Computed values

r2SCAN+rVV10 gives the band of the antisymmetric Sn-H stretch of SnH2 bonded to Ge (one mode per cell) at the reacting site after the step SnH4(g) → SnH3* + H* (at neighbouring atoms of two dimers in one row (bare Si and bare Ge)) on silicon (001) (clean, 2x1 reconstruction) (supercell cross-section 2.4 nm²) (remark: the product may have lower forms) a mean length of the bonds involved in the stretch of 1.717 angstrom and a Cartesian harmonic force constant k coupling the two atoms along their bond of 12.7 eV/Å².

rev-vdW-DF2 predicts that the band of the C-C stretch of CH3 bonded to C (mixed with the rock of CH3 bonded to C; the higher in wavenumber of 2 such; one mode per cell) at the reacting site after the step Ge-H* + Hf(NEtMe)4 → Ge-Hf(NEtMe)3* + HNEtMe on Ge(100)-(2×1)-H phase with all dimers doubly occupied as H–Ge–Ge–H (supercell cross-section 1.3 nm²) (remark: the product may have lower forms) has a mean length of the bonds involved in the stretch of 1.531 angstrom.

rev-vdW-DF2 gives the band of the O-H stretch of hydrogen-bonded OH bonded to Si (one mode per cell) at the reacting site after the step O-H* + HfCp2Cl2 → O-Hf(C5H5)2Cl* + HCl on (101)-oriented alpha-cristobalite SiO2 with 4.9 Q3 Si-OH surface sites per nm² (supercell cross-section 1.6 nm²) (remark: the product may have lower forms) a mean length of the bonds involved in the stretch of 0.985 angstrom.

rev-vdW-DF2 gives the band of the symmetric Hf-N stretch of NH bonded to two Hf and Mo (mixed with the antisymmetric Hf-O stretch of O bonded to two Hf and Mo; one mode per cell) at the reacting site after the step N-H* + MoO2Cl2 → N-MoO2Cl* + HCl on aminated monoclinic HfO2(001) covered with bridging NH2 (3.8 per nm²) and bridging OH (3.8 per nm²) (supercell cross-section 1.1 nm²) (remark: the product may have lower forms) a mean length of the bonds involved in the stretch of 2.208 angstrom.

PBEsol gives the band of the symmetric Ru-F stretch of F bonded to three Ru (one mode per cell) at the reacting site before the step WF5* → WF4* + F* (earlier: WF6 dissociates at its bond to F) on pristine Ru(0001) (supercell cross-section 1.0 nm²) a mean length of the bonds involved in the stretch of 2.233 angstrom.

PBEsol gives the band of the N-H stretch of weakly hydrogen-bonded NH bonded to Al and Hf (one mode per cell) at the reacting site before the step N-H* + N-Hf(NH2)3* → (N)2Hf(NH2)2* + NH3 (earlier: HfCl4 binds at N-H and loses Cl as HCl, then NH3 replaces the grafted group's Cl with NH2, releasing HCl (three times)) on AlN(10-10), with one NH2 on each top Al and one H on each top N (0.9 nm² cell) (remark: another conformer than in r2SCAN+rVV10) a mean length of the bonds involved in the stretch of 1.035 angstrom.

rev-vdW-DF2 predicts that the band of the symmetric Co-N stretch of NH bonded to C and two Co (mixed with the motion of the slab's own bonds; one mode per cell) at the reacting site after the step aniline → NHPh* + H* (aniline dissociates at a bond to H) on pristine Co(0001) (supercell cross-section 0.8 nm²) (remark: the product may have lower forms) has a mean length of the bonds involved in the stretch of 2.119 angstrom.

PBEsol predicts that the band of the symmetric N-H stretch of weakly hydrogen-bonded NH2 bonded to Si (one mode per cell) at the reacting site before the step N-H* + HfCl4 → N-HfCl3* + HCl on amorphous Si3N4 with 4.3 NH2 and 4.3 NH per nm² (1.2 nm² cell) (remark: one small patch, and a learned potential made the glass) has a mean length of the bonds involved in the stretch of 1.030 angstrom.

r2SCAN+rVV10 predicts that the band of the O-H stretch of OH bonded to Ga and In (one mode per cell) at the reacting site after the step O-H* + O-SiH2(NHtBu)* → (O)2SiH2* + tBuNH2 (earlier: SiH2(NHtBu)2 binds at O-H and loses NHtBu as tBuNH2) on amorphous InGaZnO4 with 6.9 OH per nm² (1.2 nm² cell) (remark: one small patch, and a learned potential made the glass; the product may have lower forms) has a mean length of the bonds involved in the stretch of 0.965 angstrom and a Cartesian harmonic force constant k coupling the two atoms along their bond of 48.8 eV/Å².

r2SCAN+rVV10 gives the band of the antisymmetric C-H stretch of CH3 bonded to three Mo (one mode per cell) at the reacting site before the step Me* → CH2* + H* (earlier: Me is adsorbed alone) on pristine Mo(110) (supercell cross-section 1.1 nm²) a mean length of the bonds involved in the stretch of 1.121 angstrom and a Cartesian harmonic force constant k coupling the two atoms along their bond of 23.5 eV/Å².

PBEsol gives the band of the O-H stretch of hydrogen-bonded OH bonded to two Al (one mode per cell) at the reacting site after the step O-H* + O-Hf(OH)3* → (O)2Hf(OH)2* + H2O (earlier: HfCl4 binds at O-H and loses Cl as HCl, then H2O replaces the grafted group's Cl with OH, releasing HCl (three times)) on hydroxylated α-Al2O3(0001) slab bearing 15.3 bridging OH per square nanometer of surface (supercell cross-section 1.4 nm²) (remark: the product may have lower forms) a mean length of the bonds involved in the stretch of 0.994 angstrom.

r2SCAN+rVV10 gives the band of the symmetric Mo-O stretch of O bonded to Mo and Ni (one mode per cell) at the reacting site after the step MoO2Cl2 → MoO2Cl* + Cl* on pristine Ni(111) (supercell cross-section 0.8 nm²) (remark: the product may have lower forms) a mean length of the bonds involved in the stretch of 1.755 angstrom and a Cartesian harmonic force constant k coupling the two atoms along their bond of 32.8 eV/Å².

PBEsol gives the band of the symmetric C-H stretch of CH3 bonded to Si (3 modes per cell) at the reacting site after the step SiMe3(NMe2) → SiMe3* + NMe2* on clean GaAs(110) slab (supercell cross-section 1.4 nm²) (remark: the product may have lower forms) a mean length of the bonds involved in the stretch of 1.105 angstrom.

PBEsol gives the band of the O-H stretch of weakly hydrogen-bonded OH bonded to three La (the lower in wavenumber of 2 such; one mode per cell) at the reacting site before the step O-H* + O-HfCl3* → (O)2HfCl2* + HCl (earlier: HfCl4 binds at O-H and loses Cl as HCl) on hydroxylated h-La2O3(0001) (10.0 OH nm⁻²) (supercell cross-section 1.2 nm²) (remark: one of several forms of this termination) a mean length of the bonds involved in the stretch of 0.984 angstrom.